First-principles data

Formula  Space group  System  Theory  Result  observed
Ti2CuB2  P4/mbm, No. 127  -  optB86b-vdW  density of states within about 0.2 eV of the Fermi level 0.559 states/eV per atom  -
V2Fe  P-3m1  -  DFT-LDA  density of states within about 0.2 eV of the Fermi level 0.616 states/eV per atom  -
rock-salt NbC  Fm-3m, No. 225  -  BEEF-vdW  density of states within about 0.2 eV of the Fermi level 0.375 states/eV per atom; mean Fermi velocity 7.904 10⁵ m/s  -
Cu3AsSe4  P-43m, No. 215  -  HSEsol  density of states within about 0.2 eV of the Fermi level 0.142 states/eV per atom; shear modulus (Hill average) 27.53 GPa; Young's modulus (Hill average) 73.48 GPa; elastic constant C11 96.51 GPa; elastic constant C12 62.75 GPa; elastic constant C44 38.21 GPa  Cu3AsSe4 (I-42m): shear modulus 25.2 GPa (298 K, ultrasound), Young's modulus 70 GPa (298 K)
TiVC  P4/nmm, No. 129  -  DFT (PBEsol)  density of states within about 0.2 eV of the Fermi level 0.772 states/eV per atom; shear modulus (Hill average) 123.9 GPa; Young's modulus (Hill average) 313.1 GPa; elastic constant C11 369.9 GPa; elastic constant C12 181.4 GPa; elastic constant C13 129.5 GPa  -
CrIr3  Pm-3m  -1.5% biaxial strain in the (110) plane  r2SCAN+SOC  density of states within about 0.2 eV of the Fermi level 0.664 states/eV per atom; largest spin moment on one atom 2.392 μB; largest orbital moment on one atom, in size 0.084 μB  -
BaMg2CdGa  I4mm, No. 107  -  DFT (PBEsol)  density of states within about 0.2 eV of the Fermi level 0.643 states/eV per atom; shear modulus (Hill average) 19.29 GPa; Young's modulus (Hill average) 49.42 GPa; elastic constant C11 68.94 GPa; elastic constant C12 14.62 GPa; elastic constant C13 30.10 GPa  -
WV2S2Se4  Cm  on the lattice of WMo2S2Se4  DFT (PBEsol)  density of states within about 0.2 eV of the Fermi level 0.455 states/eV per atom; spin polarisation near the Fermi level 5.01 %; largest spin moment on one atom 0.933 μB  -